Computed values

According to B3LYP-D4/C-PCM, transition state 1 of the In(OH)2(H2O)-PH2 + OH⁻ reaction in water (In–P scission, cluster model of InP) (2 further explicit waters, etchant at 1 mol/L, hydrolysis; at this point: In-P breaks) has an In-P bond distance (bond to the leaving group) of 3.505 Å and a modulus of the imaginary frequency ωi of 90 1/cm.